Simulation summary

| Formula | System | Method | Result |
|---|---|---|---|
| transition state of the gas-phase protolysis NbH3Cp2 + CH3OH → NbH3(CH3O)Cp + CpH | on the singlet surface | ωB97X-D3(BJ) | magnitude of the imaginary wavenumber 1072 cm⁻¹; Hirshfeld group charge Q of the atoms originating from the first reactant -0.01 e |
| RuOF$_4$ + SiCl$_4$ → RuOClF$_3$ + SiCl$_3$F TS (ligand exchange, gas phase) | on the singlet surface | ωB97X-D3(BJ) | magnitude of the imaginary wavenumber 134 cm⁻¹; Hirshfeld group charge Q of the atoms originating from the first reactant -0.09 e |
| saddle point for the gas-phase Ti(CH$_3$)Cl$_3$ + O → Ti(CH$_2$)Cl$_3$ + OH abstraction reaction | triplet PES | ωB97X-D3(BJ) | magnitude of the imaginary wavenumber 1686 cm⁻¹; Hirshfeld group charge Q of the atoms originating from the first reactant 0.10 e; sum of atomic spin populations over the first reactant 0.54 |
| transition state of the gas-phase oxidative addition Ir(EtCp)(CO) + HCl → IrH(EtCp)Cl(CO) | triplet PES | ωB97X-D3(BJ) | magnitude of the imaginary wavenumber 242 cm⁻¹; Hirshfeld group charge Q of the atoms originating from the first reactant 0.27 e; sum of atomic spin populations over the first reactant 1.38 |
| transition state of the gas-phase abstraction Si(CH3)3(N(CH3)2) + O → Si(CH3)3(N(CH2)(CH3)) + OH | triplet PES | ωB97X-D3(BJ) | magnitude of the imaginary wavenumber 88 cm⁻¹; Hirshfeld group charge Q of the atoms originating from the first reactant 0.05 e; sum of atomic spin populations over the first reactant 0.18 |
| activated complex in the gas-phase protolytic reaction between SiCl$_4$ and CH$_3$SH that yields SiCl$_3$SCH$_3$ and HCl | on the singlet surface | ωB97X-D3(BJ) | magnitude of the imaginary wavenumber 598 cm⁻¹; Hirshfeld group charge Q of the atoms originating from the first reactant -0.31 e |
| transition state for conversion of ZrF4 and HBr into ZrBrF3 and HF by homogeneous vapor-phase protonolysis | via the spin-singlet route | ωB97X-D3(BJ) | magnitude of the imaginary wavenumber 507 cm⁻¹; Hirshfeld group charge Q of the atoms originating from the first reactant -0.06 e |
| transition state for the gas-phase silylation reaction SiF$_4$ + SiH$_2$Cl$_2$ → SiHCl$_2$SiF$_3$ + HF | on the singlet surface | ωB97X-D3(BJ) | magnitude of the imaginary wavenumber 1127 cm⁻¹; length of the additional Si-H bond between the two reactants 1.75 angstrom; Mayer bond order of the additional Si–H bond between the two reactants 0.22; Hirshfeld group charge Q of the atoms originating from the first reactant -0.15 e |